Simulation summary

With HSE06 + SOC, we obtain for mobile electrons in MgCu$_2$S$_2$ [#164] a thermoelectric power (TEP) at 900 K with doping of 1e+18 per cubic centimetre of -434 uV/K, a thermoelectric power (TEP) at 900 K with doping of 1e+19 per cubic centimetre of -243 uV/K and a thermoelectric power (TEP) at 900 K with doping of 1e+20 per cubic centimetre of -102 uV/K.
Calculations on electrons in Na3SnSi3O9F [C2/m] with r2SCAN + SOC yield a thermoelectric power (TEP) at 900 K with doping of 1e+18 per cubic centimetre of -555 uV/K, a thermoelectric power (TEP) at 900 K with doping of 1e+19 per cubic centimetre of -358 uV/K and a thermoelectric power (TEP) at 900 K with doping of 1e+20 per cubic centimetre of -173 uV/K.
With HSE06 + SOC, we obtain for mobile electrons in RhNbGe [#216] a thermoelectric power (TEP) at 900 K with doping of 1e+18 per cubic centimetre of -582 uV/K, a thermoelectric power (TEP) at 900 K with doping of 1e+19 per cubic centimetre of -386 uV/K, a thermoelectric power (TEP) at 900 K with doping of 1e+20 per cubic centimetre of -201 uV/K and a thermoelectric power (TEP) at 900 K with doping of 1e+21 per cubic centimetre of -81 uV/K.
With HSE06 + SOC, we obtain for holes in SnBeAg$_2$Se$_4$ [#82] a thermoelectric power (TEP) at 900 K with doping of 1e+18 per cubic centimetre of 718 uV/K, a thermoelectric power (TEP) at 900 K with doping of 1e+19 per cubic centimetre of 520 uV/K, a thermoelectric power (TEP) at 900 K with doping of 1e+20 per cubic centimetre of 327 uV/K and a thermoelectric power (TEP) at 900 K with doping of 1e+21 per cubic centimetre of 159 uV/K.
Calculations on holes in hexagonal La2O2S [P-3m1] with HSE06 + SOC yield a thermoelectric power (TEP) at 900 K with doping of 1e+18 per cubic centimetre of 752 uV/K, a thermoelectric power (TEP) at 900 K with doping of 1e+19 per cubic centimetre of 554 uV/K, a thermoelectric power (TEP) at 900 K with doping of 1e+20 per cubic centimetre of 357 uV/K and a thermoelectric power (TEP) at 900 K with doping of 1e+21 per cubic centimetre of 174 uV/K.
Calculations on mobile electrons in ZrCa$_6$S$_8$ [#225] with HSE06 + SOC yield a thermoelectric power (TEP) at 900 K with doping of 1e+18 per cubic centimetre of -708 uV/K, a thermoelectric power (TEP) at 900 K with doping of 1e+19 per cubic centimetre of -509 uV/K, a thermoelectric power (TEP) at 900 K with doping of 1e+20 per cubic centimetre of -313 uV/K and a thermoelectric power (TEP) at 900 K with doping of 1e+21 per cubic centimetre of -132 uV/K.
With HSE06 + SOC, we obtain for holes in ZnCdTe$_2$ [#115] a thermoelectric power (TEP) at 900 K with doping of 1e+18 per cubic centimetre of 612 uV/K, a thermoelectric power (TEP) at 900 K with doping of 1e+19 per cubic centimetre of 415 uV/K, a thermoelectric power (TEP) at 900 K with doping of 1e+20 per cubic centimetre of 228 uV/K and a thermoelectric power (TEP) at 900 K with doping of 1e+21 per cubic centimetre of 88 uV/K.
Calculations on holes in RhSbO$_4$ [#109] with r2SCAN + SOC (remark: The undoped crystal's own electrons and holes change the coefficient by 10 μV/K or more up to 10¹⁸ per cm³ at 600 K and up to 10²⁰ at 900 K, and the second set's often at heavier doping and lower temperature too. Those values, of which some even have their sign reversed, hang on the gap, and on giving electrons and holes the same relaxation time. r2SCAN usually makes a gap too narrow. HSE06 gives these bands a gap of 1.98 eV) yield a thermoelectric power (TEP) at 900 K with doping of 1e+18 per cubic centimetre of -371 uV/K, a thermoelectric power (TEP) at 900 K with doping of 1e+19 per cubic centimetre of -26 uV/K, a thermoelectric power (TEP) at 900 K with doping of 1e+20 per cubic centimetre of 428 uV/K and a thermoelectric power (TEP) at 900 K with doping of 1e+21 per cubic centimetre of 248 uV/K.
Calculations on holes in niobium diphosphide [#12] with HSE06 + SOC yield a thermoelectric power (TEP) at 900 K with doping of 1e+18 per cubic centimetre of 5 uV/K, a thermoelectric power (TEP) at 900 K with doping of 1e+19 per cubic centimetre of 9 uV/K, a thermoelectric power (TEP) at 900 K with doping of 1e+20 per cubic centimetre of 42 uV/K and a thermoelectric power (TEP) at 900 K with doping of 1e+21 per cubic centimetre of 75 uV/K.
Calculations on holes in Sn$_2$OF$_5$ [#12] with HSE06 + SOC yield a thermoelectric power (TEP) at 900 K with doping of 1e+18 per cubic centimetre of 782 uV/K, a thermoelectric power (TEP) at 900 K with doping of 1e+19 per cubic centimetre of 584 uV/K, a thermoelectric power (TEP) at 900 K with doping of 1e+20 per cubic centimetre of 385 uV/K and a thermoelectric power (TEP) at 900 K with doping of 1e+21 per cubic centimetre of 182 uV/K.
Calculations on holes in HgBeTe2 [I-42d] with HSE06 + SOC yield a thermoelectric power (TEP) at 900 K with doping of 1e+18 per cubic centimetre of 601 uV/K, a thermoelectric power (TEP) at 900 K with doping of 1e+19 per cubic centimetre of 404 uV/K, a thermoelectric power (TEP) at 900 K with doping of 1e+20 per cubic centimetre of 217 uV/K and a thermoelectric power (TEP) at 900 K with doping of 1e+21 per cubic centimetre of 83 uV/K.
With r2SCAN + SOC, we obtain for holes in BaMgH4 [Cmcm] a thermoelectric power (TEP) at 900 K with doping of 1e+18 per cubic centimetre of 576 uV/K, a thermoelectric power (TEP) at 900 K with doping of 1e+19 per cubic centimetre of 379 uV/K, a thermoelectric power (TEP) at 900 K with doping of 1e+20 per cubic centimetre of 193 uV/K and a thermoelectric power (TEP) at 900 K with doping of 1e+21 per cubic centimetre of 69 uV/K.